Computed values

tetragonal Sr₂LaPt₄Sn₃ in P4̄m2, No. 115 by DFT (r2SCAN) => Sn 5s orbital occupancy per atom 1.5, centroid of the occupied Sn 5s PDOS (E_F = 0) -7.79 eV, Sn 5p orbital occupancy per atom 3.0, centroid of the occupied Sn 5p PDOS (E_F = 0) -3.09 eV
triclinic CsNa₃TiO₄ in P1̄, No. 2 by DFT (r2SCAN) => effective mass of electrons at an angle of 9° to the normal of the (100) plane 0.58 m0, electron effective mass along a direction 20° from [011̄] 0.61 m0, electron effective mass along a direction 8° from [011] 0.83 m0
hexagonal BaFe₂In₉ in P6/mmm, No. 191 by DFT (r2SCAN) => EFG tensor eigenvalue V_zz for Ba -0.70 ×10²¹ V/m², (V_xx − V_yy)/V_zz at the Ba site 0.32, magnitude of the Ba quadrupole coupling constant 3.98 MHz, highest nuclear quadrupole resonance frequency of barium 2.03 MHz, EFG tensor eigenvalue V_zz for Fe 4.35 ×10²¹ V/m², (V_xx − V_yy)/V_zz at the Fe site 0.16
tetragonal Sc₂PtGa₂ in P4/mbm, No. 127 by DFT (r2SCAN) => EFG tensor eigenvalue V_zz for Sc -2.72 ×10²¹ V/m², (V_xx − V_yy)/V_zz at the Sc site 0.08, magnitude of the Sc quadrupole coupling constant 14.5 MHz, highest nuclear quadrupole resonance frequency of scandium 3.10 MHz, EFG tensor eigenvalue V_zz for Ga -2.36 ×10²¹ V/m², (V_xx − V_yy)/V_zz at the Ga site 0.76